When Ti3TaSn2 in Cmmm, orthorhombic is calculated with DFT (r2SCAN), the colour parameter L* is 78, the a* is 1, the b* value is 6 and the chroma (C*_ab) is 6.
When Co(HSeO3)2·2H2O in P2_1/c, monoclinic is calculated with hybrid DFT (HSE06), the calculated smallest valence-to-conduction band separation at the same k-point is 4.43 eV.
When La3FeSn in Pm-3m is calculated with DFT (r2SCAN), the 450 nm reflectance is 50 %, the 550 nm reflectance is 52 %, the 633 nm reflectance is 49 % and the 650 nm reflectance is 49 %.
We ran r2SCAN+U on RaYCuCoO5 in P4/nmm, tetragonal and found that its energy above the convex hull is 15 meV per atom, its density is 7.33 g/cm3 and its spin-orbit-corrected formation energy per atom is -2.262 eV atom⁻¹.